Calculations on Ce on the Hf site in HZO (Cmmm) with r²SCAN yield a nearest-neighbour Ce–O distance, charge state -1 of 2.27 angstrom and an off-center distance of the Ce dopant, charge state -1 of 0.00 angstrom. With HSE, we obtain for Ce on Ti's site in rhombohedral BaTiO3 (R3m) (remark: this charge state isn't settled) a nearest-neighbour Ce–O distance, charge state +1 of 2.15 angstrom, an off-center distance of the Ce dopant, charge state +1 of 0.20 angstrom, a nearest-neighbour Ce–O distance, charge state 0 of 2.15 angstrom and an off-center distance of the Ce dopant, charge state 0 of 0.20 angstrom.